First-principles data

crystal & space group & method & CBM effective mass [m_e] \\
\hline
Zr3GeO8 & No. 12 & DFT-PBEsol & 0.63 \\
AlB4N5 & No. 160 & GFN1-xTB (tight binding) & 2.52 \\